Bi₄InSe₇ (P-3m1, #164) by rVV10 (remark: doubtful: the average over energy may be far from the value at the Fermi level itself, and can even change the other way) => density of states within about 0.4 eV of the Fermi level 0.244 states/eV per atom
SrPdAuAs2, (100) film, about 9 Å thick (on the ordered crystal's own axes), with Ag for the outermost Au by r2SCAN meta-GGA => work function 4.02 eV
CoCrTi₂ (Fm-3m, #225), Nb atom occupying a Ti lattice site (Nb(Ti)), 1 in 16 by OFR2 => density of states within about 0.4 eV of the Fermi level 0.947 states/eV per atom, spin polarisation near the Fermi level -44.30 %, net spin moment of the cell 5.033 μB, largest spin moment on one atom 1.426 μB
(111)-oriented CeCl₆Cs₂ surface (Fm-3m, #225), 6.1 Å film by HSE06 hybrid DFT => mean distance to the nearest neighbour 2.834 Å, distance between the film's outermost nuclei 2.940 Å, shortest distance between two atoms 2.610 Å
Al₃As₂Ga₃P₄ (P-4m2, #115) by r2SCAN meta-GGA => calculated widest gap near the Fermi level 1.723 eV, calculated gap between filled and empty levels 1.723 eV
Cd3ZnSe2Te2 (Pm), I substituting for Se (next to 3 Cd and 1 Zn), 1 in 8 by r2SCAN meta-GGA => substitution energy 1.37 eV
Hf₅Pt₃ (I4/mcm, #140), neutral Hf-site vacancy (V(Hf)) (15-fold site), 32-atom cell, Hf-rich by r2SCAN meta-GGA => formation energy 2.64 eV
(100)-oriented AlGe₂LaTi surface (I-4m2, #119), 6.1 Å film by DFT-LDA => density of states within about 0.2 eV of the Fermi level 0.900 states/eV per atom
HfPTi (P31m, #157), Zr atom occupying a Hf lattice site (Zr(Hf)), 1 in 9 by r2SCAN meta-GGA => density of states within about 0.4 eV of the Fermi level 0.795 states/eV per atom
stannite-type Cu₂SiTe₄Zn, Sn atom occupying a Te lattice site (Sn(Te)), 1 in 16 by r2SCAN meta-GGA => substitution energy 1.78 eV
VRu, (110) film, about 13 Å thick, with Cu for the outermost Ru by DFT (PBEsol) (remark: doubtful) => density of states within about 0.2 eV of the Fermi level 1.319 states/eV per atom
Li₂MgSi (F-43m, #216), neutral Mg-site vacancy (V(Mg)), 64-atom cell, from the pure elements by DFT-LDA (remark: doubtful: it includes the strain energy of another functional's geometry) => formation energy -0.58 eV
B₄WY (Pbam, #55) by HSE06 hybrid DFT (remark: doubtful: it includes the strain energy of another functional's geometry) => formation energy -0.65 eV/atom
AuC₃Ta₄ (P6₃/mmc, #194), B atom occupying a C lattice site (B(C)) (site 2 of 2), 5.56% B by optB88-vdW => density of states within about 0.4 eV of the Fermi level 0.385 states/eV per atom
(11-20)-oriented KS₂Sc surface (R-3m, #166), 9.5 Å film by HISS => ionization potential 5.36 eV
(10-11)-oriented Ag₄In surface (R-3m, #166), 7.7 Å film by DFT-LDA => density of states within about 0.2 eV of the Fermi level 0.345 states/eV per atom
AsFeO₆Sr₂ (I4/m, #87) by r2SCAN meta-GGA (remark: not the ground state; doubtful) => calculated widest gap near the Fermi level 1.393 eV, calculated gap between filled and empty levels 1.393 eV
vacancy-ordered double perovskite Cs2TeBr6 (Fm-3m), (111) surface, 6.3 Å film by DFT-LDA => ionization potential 6.34 eV
(110)-oriented Al₂Se₃ surface (Imm2, #44), 10.9 Å film by DFT (PBEsol) => ionization potential 6.22 eV
Rh4CuZn3 (I4/mmm), neutral Zn vacancy (site 2 of 2), 32-atom cell by r2SCAN meta-GGA => mean outward shift of the defect site's first shell of neighbours -0.120 Å, largest shift of a host atom 0.172 Å
Br₅K₂Ni (I4mm, #107), Te atom occupying a Br lattice site (Te(Br)) (5-fold site), 1 in 20 by DFT (PBEsol) => net spin moment of the cell 3 μB, largest spin moment on one atom 0.691 μB
O₈Si₃Sn (C2, #5), neutral Si-site vacancy (V(Si)) (site 1 of 2), 24-atom cell by r2SCAN meta-GGA => mean outward shift of the defect site's first shell of neighbours -0.229 Å, largest shift of a host atom 0.591 Å
Y2Ru2BSi2 (C2/m), C substituting for B, 1 in 4 by PET-MAD-S 1.6 (machine-learned potential) => substitution energy 0.12 eV
(111)-oriented PuRh₃ surface (Pm-3m, #221), 6.8 Å film by DFT (PBEsol) => work function 4.13 eV
AlBa₂O₆Ta (Fm-3m, #225), neutral Ta-on-Al antisite (Ta(Al)), 40-atom cell, from the pure elements by MACE-MPA-0 (machine-learned potential) => formation energy 1.39 eV
Cs₃I₆La (P4₂/m, #84) by r2SCAN meta-GGA => lattice constant a 10.72 Å, lattice constant c 8.829 Å
Ba₂In₂O₅ (C2/m, #12), Pb atom occupying an In lattice site (Pb(In)), 1 in 8 by r2SCAN meta-GGA => net spin moment of the cell 1 μB, largest spin moment on one atom 0.244 μB
O₆ReU (P4/mmm, #123) by PBEsol+U => density of states within about 0.4 eV of the Fermi level 0.443 states/eV per atom
Sb₂Se₆Sn₃ (P-31m, #162) by DFT (PBEsol) (remark: without LO-TO splitting) => highest zone-center phonon 175 cm-1
TiCoNi2Si2 (P21/m), neutral Ni vacancy (4-fold site), 24-atom cell by r2SCAN meta-GGA => density of states within about 0.4 eV of the Fermi level 0.646 states/eV per atom
cinnabar (HgS), Sb atom occupying a Hg lattice site (Sb(Hg)), 1 in 12 by HSE06+D3(BJ) => calculated widest gap near the Fermi level 0.714 eV, calculated gap between filled and empty levels 0.000 eV [measured: undoped HgS (α, P3121): band gap 2.03 eV (direct)]
B₂O₆U, 2D form by HSE06 hybrid DFT => calculated widest gap near the Fermi level 4.974 eV, calculated gap between filled and empty levels 4.974 eV